First-principles data

| Formula | Space group | Method | Calculated direct band gap with SOC [eV] |
|---|---|---|---|
| Ca₂Zn₂Sb₃ | C2/m, no. 12 | r2SCAN+rVV10 | 0.20 |
| KRaAsS₄ | P2₁/m, no. 11 | r2SCAN+rVV10 | 2.16 |
| Rb₂KSbSe₄ | I-42m, no. 121 | r2SCAN+rVV10 | 1.80 |
| TaICl₃ | Immm, no. 71 | r2SCAN+rVV10 | 1.38 |
| Bi3GaSe6 | Cmc21 | r2SCAN+rVV10 | 0.95 |
| BaPb₂SnS₄ | Imma, no. 74 | r2SCAN+rVV10 | 0.20 |
| NaBiH₂F₈ | P-1, no. 2 | r2SCAN+rVV10 | 3.73 |
| Sn₄OF₆ | P2₁2₁2₁, no. 19 | r²SCAN | 3.80 |
| AgAuF₃ | P2₁/c, no. 14 | r²SCAN | 1.09 |
| Cs2Pa3ReO12 | R-3m | r²SCAN | 2.08 |
| PbThCl₆ | R-3, no. 148 | r2SCAN+rVV10 | 3.85 |
| K₂AgNbTe₄ | Fddd, no. 70 | r2SCAN+rVV10 | 1.32 |
| Rb₂KAuO₂ | Pnnm, no. 58 | r2SCAN+rVV10 | 2.16 |
| Bi₂OF₄ | C2/c, no. 15 | r²SCAN | 4.16 |
| Ca₃SbP | Pmmn, no. 59 | r2SCAN+rVV10 | 0.97 |
| KTP-type RbSnO(AsO₄) | - | r²SCAN | 3.10 |
| SrSnSe₃ | P2₁/c, no. 14 | r2SCAN+rVV10 | 1.26 |
| Cd₂PtBr₈ | C2/m, no. 12 | r2SCAN+rVV10 | 1.67 |
| Ag2SnSe3 | Fdd2 | r2SCAN+rVV10 | 0.61 |
| Sn₅(PO₄)₆ | R-3, no. 148 | r²SCAN | 4.66 |
| Tl3In2GaI6 | C2/m | r2SCAN+rVV10 | 1.52 |
| Li₂TeI₆ | R-3, no. 148 | r2SCAN+rVV10 | 1.76 |
| RbSrTaO4 | P21/m | r²SCAN | 4.65 |
| RbTl2TaCl8 | P2/m | r2SCAN+rVV10 | 1.72 |
| CuAu3Te2 | R-3m | r2SCAN+rVV10 | 0.84 |
| Ti₂Ni₂GaBi | I-42d, no. 122 | r²SCAN | 0.53 |
| PaSiO₄F | C2/m, no. 12 | r²SCAN | 3.09 |
| K₂LiAsI₆ | R-3, no. 148 | r2SCAN+rVV10 | 2.15 |
| NaBiB₂O₅ | C2, no. 5 | r²SCAN | 4.10 |
| BaGe(IO₃)₆ | R3, no. 146 | r²SCAN | 3.63 |
| Cs₃Cu₃Ta₂S₈ | C2, no. 5 | r2SCAN+rVV10 | 2.52 |
| K₃TlIn₂Br₆ | C2/m, no. 12 | r2SCAN+rVV10 | 2.91 |